[transition-state theory on optB88-vdW//r2SCAN+rVV10] bare Cu(111), H2 adsorbed on a full inhibitor layer of HCOOH (bound by HCOOH → CHO2* + ½ H2; 6.7 per nm²), 1.48 nm² cell (remark: r2SCAN+rVV10 missed its lab check on layers' densities and losses): log10 of the rate constant of molecular desorption in s⁻¹ (450 °C) = 13.1
[transition-state theory on rev-vdW-DF2//r2SCAN+rVV10] dried amorphous SiO2 surface exposing strained Si sites (free OH density 1.4 nm⁻²), BCl3 adsorbed, surface cell area 1.45 nm² (remark: not checked against measurements; one patch of a glass that a learned potential made; the slab has a lower form): log10 of the rate constant of molecular desorption in s⁻¹ (150 °C) = 12.7